SiO2(101) surface (α-cristobalite) bearing 4.9 OH/nm² as single silanols, reaction O-Ru(C5H5)* + O3 → O-Ru(C5H5O3)* (oxidant's insertion; following O-H* + RuCp2 → O-Ru(C5H5)* + CpH; the grafted Ru is bonded to one O and one OH of the surface), 1.63 nm² cell / transition-state theory on RPBE//r2SCAN+rVV10 (remark: not checked against measurements; a barrierless path may exist; a spin crossing wasn't calculated; its electronic state is in doubt; one determinant describes ozone poorly) / log10 of the reaction rate per free site in s⁻¹ from the gas at 1 Torr and 200 °C -3.2 / log10 of the reaction rate per free site in s⁻¹ from the gas at 1 Torr and 300 °C -2.2 / log10 of the reaction rate per free site in s⁻¹ from the gas at 1 Torr and 400 °C -1.6
polar orthorhombic (Pca21) Hf0.5Zr0.5O2 with uncompensated vacancies on 3.12% of the O sites, (111) film at +2% biaxial strain, one quasi-random Hf16Zr16O62 cell, uniform polarization reversal with oxygen crossing the cation planes, through Pbcm / HSE06 on r2SCAN+rVV10 geometries (remark: not checked against measurements) / activation barrier for ferroelectric switching 183.1 meV per formula unit
monoclinic HfO2(-111) bearing 2.3 terminal OH and 2.3 bridging OH per nm² (hydroxylated), reaction O-HfCl3* + O → O-HfOCl2* + Cl (ligand's substitution by a radical; following O-H* + HfCl4 → O-HfCl3* + HCl; the grafted Hf is bonded to two O and one OH of the surface), 1.31 nm² cell / HSE06-D3(BJ)//r2SCAN+rVV10 (remark: not checked against measurements) / reaction energy with reactants and products at infinite separation -0.15 eV
fluorite calcium difluoride, V_Ca-mediated Na_Ca diffusion, path: the lowest for long-range travel, charge -3 / DFT-HSE06 (remark: the pair may not be bound; not checked against measurements) / lowest principal value of the migration dipole tensor, P_saddle − ⟨P_ground⟩ with the ground state averaged over its orientations (positive when it dilates the lattice) -1.3 eV / second-largest eigenvalue of the migration dipole tensor P_sad − ⟨Pgs⟩, ground state averaged over its orientations, positive sign for dilation 7.0 eV / ΔP_max, largest principal elastic dipole of the transition state after subtracting the orientation-averaged ground-state dipole (positive for dilatation of the crystal) 11.5 eV